First-principles data

When In3GaN4 (Pmn21) is calculated with r2SCAN+rVV10, the net magnetization is 0.00 Bohr magnetons per atom. When SrCu2MnN2 (P4/nmm, no. 129) is calculated with DFT (r2SCAN), the atomic volume is 13.7 Å3/atom.